Calculated properties

Tl2UPuO6 (space group Fm-3m)
functional: r2SCAN
ΔE_f: -2.60 eV atom⁻¹

Ga3IrNi2 (space group P4/mmm, No. 123)
functional: r2SCAN
ΔE_f: -0.38 eV atom⁻¹

LaCuGa (space group C2/m)
functional: r2SCAN
ΔE_f: -0.48 eV atom⁻¹

Al3AgSc4 (space group I4/mmm, No. 139)
functional: r2SCAN
ΔE_f: -0.42 eV atom⁻¹

Fe2Ra2LiN3 (space group C2/c, No. 15)
functional: r2SCAN
ΔE_f: -0.54 eV atom⁻¹

Zn3CaSr2 (space group P4/mmm, No. 123)
functional: r2SCAN
ΔE_f: -0.18 eV atom⁻¹

LaPt4ZnAl2 (space group R-3m)
functional: r2SCAN
ΔE_f: -1.04 eV atom⁻¹

Sr3Mn2Cu2P4 (space group P-3m1)
functional: r2SCAN
ΔE_f: -0.97 eV atom⁻¹